Simulation summary

At the r²SCAN level, ZnMg$_5$O$_6$ (space group Cmmm) shows a lattice constant a of 4.210 Å, a lattice constant b of 12.63 Å, a lattice constant c of 4.209 Å, a density of 4.197 g/cm³, a mean distance to the nearest neighbour of 2.095 Å and a shortest distance between two atoms of 2.084 Å.
According to PBEsol, bismuth substituting for tellurium (Bi$_\text{Te}$) in ZnHgTe$_2$ (space group P$\bar{4}$m2) (6.25% Bi) has a lattice constant a of 4.419 Å, a lattice constant c of 6.381 Å, a mean distance from the doped site to its 4 nearest neighbours of 2.725 Å and a change in volume per atom of 0.146 %.